r²SCAN+rVV10 gives tetragonal BaGeAs₂ in I4̄2d, #122 a single-axis rms displacement u_rms (Ba, 298 K) of 0.124 Å, a single-axis rms displacement u_rms (Ge, 298 K) of 0.102 Å and a single-axis rms displacement u_rms (As, 298 K) of 0.121 Å.
DFT (r2SCAN) gives orthorhombic Bi₂O₂S in Pnnm, #58 a single-axis rms displacement u_rms (Bi, 298 K) of 0.105 Å, a single-axis rms displacement u_rms (O, 298 K) of 0.091 Å and a single-axis rms displacement u_rms (S, 298 K) of 0.140 Å.
DFT (r2SCAN) gives monoclinic CaHfSi₂O₇ in C2, #5 a single-axis rms displacement u_rms (Ca, 298 K) of 0.103 Å, a single-axis rms displacement u_rms (Hf, 298 K) of 0.058 Å, a single-axis rms displacement u_rms (Si, 298 K) of 0.062 Å and a single-axis rms displacement u_rms (O, 298 K) of 0.086 Å.
DFT (r2SCAN) gives tetragonal Cu₃MnSe₄ in I4̄2m, #121 a single-axis rms displacement u_rms (Cu, 298 K) of 0.146 Å, a single-axis rms displacement u_rms (Mn, 298 K) of 0.136 Å and a single-axis rms displacement u_rms (Se, 298 K) of 0.132 Å.